DFT results

With an optimally tuned hybrid (PBE-based), we obtain for CsCuPTeSe2 (space group P21/c) a tuned share of exact exchange at short range of 34.6 % and a spread of the Wannier function that it's tuned on of 3.22 Å².
With Boltzmann transport at a constant relaxation time (r2SCAN's bands fitted to HSE06's, with spin-orbit coupling), we obtain for monoclinic strontium molybdenum oxide (SrMo$_5$O$_8$) (space group P2$_1$/c) (temperature: 900, bands: hse06, doping: 19) a Seebeck coefficient with 10¹⁹ holes per cm³ at 900 K from the bands alone of 131 μV/K, a conductivity mass with 10¹⁹ holes per cm³ at 900 K of 3.49 mₑ, a complexity factor with 10¹⁹ holes per cm³ at 900 K of 0.5, a peak power factor with holes at 900 K for 10 fs of 15.7 μW/(cm K²), a peak power factor with holes at 900 K for 10 fs along the best axis of 42.9 μW/(cm K²) and a ratio of the best axis's peak power factor with holes at 900 K to the worst axis's at that doping of 21.6.